Computed values

Task: estimate the rev-vdW-DF2//r2SCAN+rVV10 result for the reaction [C2H5O]* + HfCl4 → Cl* + [C2H5O]HfCl3 at a full inhibitor layer of ethanol (bound by EtOH → C2H5O* + ½ H2; 6.7 per nm²), less one molecule per cell, on bare (110) face of tungsten (1.48 nm² supercell) (remark: not checked against measurements; the reference layer relaxed to a lower form; the separated products may be too high).
Answer: ΔE_rxn (separated reactants → separated products) -0.42 eV

Task: estimate the r2SCAN+rVV10//rev-vdW-DF2 result for the loss of one H atom from adsorbed CHCHCHCHCCHC to the Ru(10-11) surface, leaving CCHCHCHCCHC* and H* (remark: not checked against measurements).
Answer: reaction energy relative to isolated adsorbed species, without coadsorbate interactions -0.80 eV

Q: What does optB88-vdW//rev-vdW-DF2 give for the reaction SiCl2N(C(CH3)(NCH3))(CH3)* → SiClN(C(CH3)(NCH3))(CH3)* + Cl* on Si-terminated IrSi(011) (axes b < a < c) (remark: not checked against measurements)?
A: The reaction energy relative to isolated adsorbed species, without coadsorbate interactions is -0.69 eV.

Task: estimate the optB88-vdW//r2SCAN+rVV10 result for the reaction Hf(NMe2)4 → C8H23HfN4* + H* (by C-H scission; Hf(NMe2)4 = tetrakis(dimethylamido)hafnium) at a full inhibitor layer of pyridine (bound by pyridine → C5H4N* + H*; 3.8 per nm²), less one molecule per cell, on clean C54-TiSi2(001) surface (1.57 nm² supercell) (remark: not checked against measurements; the slab has a lower form).
Answer: energy of the adsorbed products relative to the separated reactants -0.36 eV

Q: What does rev-vdW-DF2 give for the reaction Al(N(CH3)2)(CH3)* → Al(N(CH3)2)* + CH3* on Mo(111) (remark: this method puts whole depositions too far uphill)?
A: The reaction energy relative to isolated adsorbed species, without coadsorbate interactions is -0.06 eV.

Q: What does rev-vdW-DF2//r2SCAN+rVV10 give for the reaction PhSH → SPh* + H* (by S-H scission; PhSH = benzenethiol) on a-Al2O3 with an OH site density of 7.2 sites/nm² (1.11 nm² supercell) (remark: not checked against measurements; one patch of a glass that a learned potential made; the slab has a lower form)?
A: The energy of the adsorbed products relative to the separated reactants is -0.84 eV.

Q: What does rev-vdW-DF2 give for SiClCH2CHCH2* → CH2CHCH2* + SiCl* on Si-terminated CoSi2(111) (remark: not checked against measurements)?
A: The reaction energy relative to isolated adsorbed species, without coadsorbate interactions is 0.07 eV.

Q: What does r2SCAN+rVV10//rev-vdW-DF2 give for splitting of CH2NH2* into CH2* and NH2* on Al-terminated γ-TiAl(110) (remark: not checked against measurements; the slab's lower magnetic state isn't used)?
A: The reaction energy relative to isolated adsorbed species, without coadsorbate interactions is -1.23 eV.

Q: What does r2SCAN+rVV10//rev-vdW-DF2 give for the decomposition of chemisorbed or physisorbed AlFI2 to surface-bound AlFI and I on Al/Rh-terminated RhAl(110) (remark: this method puts whole depositions too far uphill; a bond is so stretched that an adsorbate may be little more than its pieces; a pose with a barely broken bond is lower)?
A: The reaction energy relative to isolated adsorbed species, without coadsorbate interactions is -0.02 eV.

Task: estimate the rev-vdW-DF2 result for the reaction C2H5(a) → CH3CH(a) + H(a) on PtSi(011), Si termination, b < a < c axis convention (remark: not checked against measurements).
Answer: reaction energy relative to isolated adsorbed species, without coadsorbate interactions 0.79 eV

Q: What does r2SCAN+rVV10//rev-vdW-DF2 give for the SiHOH* ⟶ OH* + SiH* dissociation on the mixed Ru/Si-terminated (110) facet of RuSi (CsCl type) (remark: not checked against measurements)?
A: The reaction energy relative to isolated adsorbed species, without coadsorbate interactions is 0.98 eV.

Task: estimate the rev-vdW-DF2//r2SCAN+rVV10 result for the etch step (*Si)2(*SiCl)SiCl → the surface without it + SiCl2(g) (SiCl2 leaving, with its neighbour's Cl) on (2×1)-reconstructed Si(100) carrying one Cl on every dimer atom (1.18 nm² surface cell) (remark: r2SCAN+rVV10 missed its lab check on desorption; for the first to leave a perfect terrace; other bonds change too).
Answer: overall reaction energy to the desorbed products 4.85 eV and product desorption energy 0.56 eV

Q: What does optB88-vdW//rev-vdW-DF2 give for the reaction Al(CH2CHCH2)(C2H5)* → Al(CH2CHCH2)* + C2H5* on Al/Co-terminated CoAl(110) (remark: this method puts whole depositions too far uphill)?
A: The reaction energy relative to isolated adsorbed species, without coadsorbate interactions is 0.33 eV.

Task: estimate the r2SCAN+rVV10//rev-vdW-DF2 result for CH3NH2(ads) → CH3NH(ads) + H(ads) on Al-terminated RuAl(100) (remark: not checked against measurements; the program warned about an electronic state).
Answer: reaction energy relative to isolated adsorbed species, without coadsorbate interactions -0.02 eV

Q: What does rev-vdW-DF2 on r2SCAN+rVV10 geometries give for the reaction Si-O + HCl → Si-Cl + H-O of one molecule with one Si-O bond in porous organosilicate glass (SiCOH) with two methyl groups to three Si (modelled as Si27C18O45H54) (at one 1.62 Å bond picked as typical, with the attacked Si bonded to 3 O and 1 C, and the leaving O to 2 Si at an angle of 141° to the bond) (remark: the same calculation in r2SCAN+rVV10 missed its lab check on reaction energies; the glass is a bond-switching model)?
A: The ΔE_rxn (vs. free molecule + empty glass, negative = favourable) is 0.35 eV.

Q: What does r2SCAN+rVV10//rev-vdW-DF2 give for the dissociation of adsorbed HBr into adsorbed Br and H on Si-terminated NbSi2(10-12) (remark: not checked against measurements)?
A: The reaction energy relative to isolated adsorbed species, without coadsorbate interactions is -1.94 eV.